Task: estimate the transition-state theory on r²SCAN+rVV10 (no better than guessing on published processes) result for the initial uptake of AlCl3 with no inhibitor on bare W(110) versus amorphous Si3N4 with 4.3 NH2 and 4.3 NH per nm² (precursor at 10 Pa) (remark: this method missed its lab check on sticking probabilities; first steps on ideal surfaces, not a film's selectivity; one patch of a glass that a learned potential made; the slab has a lower form; this approach missed its lab check on selectivity; uptake on Si3N4 may be too high; uptake on W(110) may be too high).
Answer: log10 of the relative uptake rate on W(110) versus Si3N4 at 150 °C 0.0, log10 of the relative uptake rate on W(110) versus Si3N4 at 250 °C 0.0 and log10 of the relative uptake rate on W(110) versus Si3N4 at 350 °C 0.0

Q: What does a collision-limit estimate on CCSD(T)//PBE0-D3(BJ) give for the gas-phase reaction Si2H6 → SiH3 + SiH3 (remark: not checked against measurements)?
A: The log₁₀ of the upper-bound high-pressure-limit rate coefficient in s⁻¹ at 200 °C is -16.9, the log₁₀ of the upper-bound high-pressure-limit rate coefficient in s⁻¹ at 300 °C is -10.9 and the log₁₀ of the upper-bound high-pressure-limit rate coefficient in s⁻¹ at 400 °C is -6.6.

Task: estimate the r²SCAN+rVV10 result for tricarbonyl(2,3-dimethylbutadiene)ruthenium adsorbed on a full inhibitor layer of ethanol (bound by EtOH → C2H5O* + ½ H2; 6.7 per nm²), less one molecule per cell, on TiN(100) (clean surface) (1.78 nm² cell) (remark: not checked against measurements; its electronic state is in doubt).
Answer: molecular ΔE_ads (negative for binding) -0.63 eV

Q: What does r²SCAN+rVV10 give for a free-standing (101) slab of tetragonal (P42/nmc) ZrO2 with 5 cation layers (indexed on a 3.6 × 3.6 × 5.2 Å cell, with 1 NH3 taken up on each face per 45 Å² cell) (remark: not checked against measurements)?
A: The mean bond length in cation plane 1 from each surface, averaged over both sides is 2.144 Å, the mean bond length in cation plane 2 from each surface, averaged over both sides is 2.154 Å and the mean bond length in cation plane 3 from each surface, averaged over both sides is 2.158 Å.

Task: estimate the detailed balance with unit sticking on optB88-vdW//rev-vdW-DF2 result for CH2CHCHCO adsorbed on Ir(211) (remark: the same calculation in rev-vdW-DF2 missed its lab check on binding energies).
Answer: log10(k_d/s⁻¹) for desorption at 200 °C -17.4, log10(k_d/s⁻¹) for desorption at 300 °C -11.2 and log10(k_d/s⁻¹) for desorption at 400 °C -6.8

Q: What does scalar-relativistic r²SCAN give for the helium–ruthenium neutral-atom pair in isolation (lowest electronic state found, relative to the separate atoms) (remark: not checked against measurements)?
A: The interatomic potential at 0.3 Å is 789.1 eV, the interatomic potential at 0.35 Å is 554.4 eV, the interatomic potential at 0.4 Å is 394.2 eV, the interatomic potential at 0.45 Å is 283.9 eV, the interatomic potential at 0.5 Å is 207.3 eV and the interatomic potential at 0.6 Å is 115.5 eV.

Q: What does r²SCAN + dilute-defect thermodynamics give for a vanadium antisite on the Al site in Al3V (space group I4/mmm) (the 4d Al site, D022 structure) (remark: not checked against measurements; it's magnetic in only some functionals)?
A: The effective defect formation energy in the stoichiometric compound at low temperature is 1.70 eV.

Q: What does r²SCAN+rVV10 give for a free-standing HfO2 slab (parent phase: polar orthorhombic Pca21, orientation: (011), cation layers: 8) (polar axis c, 1×2 cell, with 3 × (OH⁻ added on the positive face and H⁺ added on the negative face) per 74 Å² cell) (remark: not checked against measurements; it may have no barrier to the lower form; only metastable)?
A: The mean Bader charge of the cations in cation layer 1 from the face the polarization points toward is 2.61 e, the mean Bader charge of the cations in cation layer 2 from the face the polarization points toward is 2.64 e, the mean Bader charge of the cations in cation layer 3 from the face the polarization points toward is 2.65 e, the mean Bader charge of the cations in cation layer 4 from the face the polarization points toward is 2.65 e, the mean Bader charge of the cations in cation layer 5 from the face the polarization points toward is 2.66 e and the mean Bader charge of the cations in cation layer 6 from the face the polarization points toward is 2.65 e.

Q: What does DD-PBE0 give for N on O's site in amorphous InGaZnO4 of low density (5.24 g/cm³) (at an O site originally bonded to Ga at 1.91 Å, Zn at 1.95 Å, In at 2.17 Å, Fermi level at the conduction band minimum, against ½N2 and ½O2) (remark: a learned potential made the glass; not checked against measurements, and a related check on crystals missed; one site in one model)?
A: The E_f (q = +1) is 6.82 eV and the E_f (q = -1) is 2.85 eV.

Task: estimate the r²SCAN+rVV10//PBE0-D3(BJ) result for the gas-phase reaction Al(N(CH3)2)2(CH3) → AlH(N(CH3)2)(CH3) + CH3NCH2 (remark: the same calculation in ωB97M-V missed its lab check).
Answer: molar reaction enthalpy at 298 K 173.4 kJ mol⁻¹

Q: What does ωB97M-V//PBE0-D3(BJ) give for the gas-phase reaction [BMe2(vinyl)]2 → 2 BMe2(vinyl) (remark: not checked against measurements; the dimer is a loose pair)?
A: The 298 K dissociation enthalpy is 15.4 kJ mol⁻¹, the Gibbs energy change on reaction at 298 K and 1 bar is -32 kJ mol⁻¹, the Gibbs energy change on reaction at 500 K and 1 bar is -66 kJ mol⁻¹ and the Gibbs energy change on reaction at 700 K and 1 bar is -101 kJ mol⁻¹.

Q: What does ωB97M-V//r²SCAN+rVV10 give for the reaction O-H* + SiMe3(NC4H8) → O-SiMe3* + pyrrolidine (first ligand exchange) on α-cristobalite SiO2(101) with 4.9 single silanols per nm² (1.63 nm² cell) (remark: not checked against measurements; includes a rearrangement after desorption; the by-product is still bonded)?
A: The E_des of the gaseous product is -0.21 eV.

Q: What does rev-vdW-DF2//PBE0-D3(BJ) give for the gas-phase reaction AlH2(CH3) → AlH2 + CH3 (remark: not checked against measurements)?
A: The molar reaction enthalpy at 298 K is 328.8 kJ mol⁻¹.

Q: What does ωB97M-V//ωB97X-D3(BJ) give for the gas-phase ion-pair formation e⁻ + TaF5(SMe2) → TaF4(SMe2)⁺ + F⁻ + e⁻ (remark: not checked against measurements)?
A: The thermochemical threshold E_th(0 K) is 9.26 eV.

Task: estimate the LDA result for ZrO2 in the tetragonal P42/nmc structure with Gd replacing 6.25% of the cations, charge-balanced by vacancies on 1.56% of the O sites (clamped to the polar phase's (001) plane at +2% biaxial strain, in its own lowest orientation, one quasi-random Zr30Gd2O63 cell) (remark: not checked against measurements; the tetragonal cell is distorted, and is tetragonal only on average).
Answer: pseudocubic lattice parameter, shortest axis 5.046 Å, intermediate pseudocubic lattice constant 5.143 Å and length of the longest pseudocubic cell edge 5.320 Å

Task: estimate the r²SCAN+rVV10 result for the reaction Ga(C2H5)3(g) → Ga(C2H5)2* + C2H5* (dissociative adsorption) at the two atoms of one dimer (bare Si and bare Si) on otherwise chlorine-terminated Si(001) 2x1 surface (2.36 nm² cell) (remark: this method missed its lab check on barriers; no saddle was found).
Answer: E_a (relative to the path's starting point) 0.00 eV

Task: estimate the r²SCAN+rVV10 result for a C atom (bonded to 3 H and C; 2.9 Å above the adsorbate-free surface's top heavy atom) of intact adsorbed AlEt3 on pristine (0001) facet of α-phase Al2O3 (coverage 0.73 per nm²) (remark: at best metastable, as a reacted form is lower).
Answer: C–H bond length 1.09 Å and interatomic distance between bonded C atoms 1.54 Å

Task: estimate the ωB97M(2) with measured sublimation enthalpies and rev-vdW-DF2's formation energy of the solid result for the reaction 3 Ir(EtCp)(cod)(g) + 5 SiH2Cl2(g) → Ir3Si5(s) + 3 cyclo[C(CHCH3)CHCHCHCH](g) + 3 CHCCCH(g) + 6 C2H2(g) + 21/2 H2(g) + 10 HCl(g) (cod: 1,5-cyclooctadiene) (remark: the same calculation in ωB97M-V missed its lab check).
Answer: ΔH_r at 298 K 35.04 eV

Task: estimate the r²SCAN+rVV10 result for the reaction MoO2Cl2 → MoOCl2* + O* at a full inhibitor layer of pyridine (bound by pyridine → C5H4N* + ½ H2; 4.7 per nm²) on bare W(110) (1.48 nm² cell) (remark: the inhibitors move aside, over an unknown barrier).
Answer: QTAIM charge of the reacting Mo atom at the transition state 1.69 e and QTAIM charge of the reacting O atom at the transition state -1.16 e

Task: estimate the HSE06 on r²SCAN+rVV10 geometries result for a 4-layer stack of InSe in AbbA BaaB AccA CaaC stacking (sites lettered from the bottom, anions in capitals) (remark: not checked against measurements).
Answer: valence band maximum with respect to the top-side vacuum level, at 0.11 of the Γ→K distance -5.942 eV, layer-projected weight of the valence band maximum (VBM) on layer 1 from the bottom 14 %, layer-projected weight of the valence band maximum (VBM) on layer 2 from the bottom 36 %, layer-projected weight of the valence band maximum (VBM) on layer 3 from the bottom 35 %, layer-projected weight of the valence band maximum (VBM) on layer 4 from the bottom 14 % and Γ-valley conduction band edge E_c relative to the vacuum level on the upper side -4.422 eV

Task: estimate the r²SCAN result for Pd-doped Cu Σ5 (310)[001] symmetric tilt grain boundary (fcc) (one solute atom per 0.81 nm²) (remark: this method missed its lab check).
Answer: E_seg at the most favorable segregation site, relative to a substitutional site in bulk Cu (negative if bound) -0.47 eV

Task: estimate the ωB97M-V//ωB97X-D3(BJ) result for the gas-phase dissociation MoMe2⁺ → MoMe + CH3⁺ (remark: not checked against measurements).
Answer: dissociation energy at 0 K 4.78 eV

Task: estimate the DD-PBE0 on HSE06 geometries result for the H_{i}–V_{As} center in GaAs (charge -1, spin 1/2, about C1 symmetry, nucleus: Ga with 4 As at 2.45 to 2.46 Å, 4.13 Å from the atom with the most spin) (remark: this charge is never the stable one; the isotropic part lacks core polarization).
Answer: A_iso(⁶⁹Ga) 144 MHz and b(⁶⁹Ga) (axial hf term, A∥ = a + 2b) 6.50 MHz

Q: What does r²SCAN give for an extra In atom in organosilicate glass (SiCOH) with one methyl group to each Si (charge +1, mean over cells' lowest sites) (remark: this method missed its lab check; the glass is a bond-switching model)?
A: The minimum interatomic distance to In is 2.53 Å.